Simulation summary

crystal & symmetry & system & theory & density of states within about 0.2 eV of the Fermi level [states/eV per atom] & energy relative to the unstrained cell [meV/atom] & uniaxial stress, positive in tension [GPa] \\
\hline
Ni3Ga2Sn2 & Cm & -1% uniaxial strain along [100] & DFT-LDA & 0.453 & 0.471 & -0.861 \\